Formula & Case & Functional & Remark & Result \\
\hline
α-quartz SiO2(0001) with 9.7 geminal silanols per nm² & etch step (*O)SiF3 + HF(g) + iPrOH(g) → *OH + CH3(CH(CH3)(OH))(g) + SiF4(g) (HF breaking the last Si-O back bond, with iPrOH as the proton's relay; once the site has reacted with 1 HF), 1.44 nm² cell & ωB97M-V//r²SCAN+rVV10 & not checked against measurements & total adsorption energy of both molecules before reaction, negative if bound -1.34 eV; overall reaction energy, separated reactants to separated products -0.17 eV; ΔE from separated reactants to adsorbed products, prior to desorption -0.83 eV; desorption energy of the two gaseous products together 0.66 eV \\
NH$_{2}$/NH-terminated β-Si$_{3}$N$_{4}$(10$\bar{1}$0) (4.5 NH$_{2}$/nm², 4.5 NH/nm²) & etch step (*N)3Si(NH2) + HF(g) + NH3(g) → (*N)3SiF + NH3(g) + NH3(g) (HF replacing NH2, with NH3 as the proton's relay), simulation cell of 1.32 nm² & HSE06-D3(BJ)//r²SCAN+rVV10 with a ωB97M-V cluster correction & not checked against measurements; a proton is already shared or passed in the adsorbed state & total adsorption energy of the two co-adsorbed reactants (negative for exothermic adsorption) -1.34 eV \\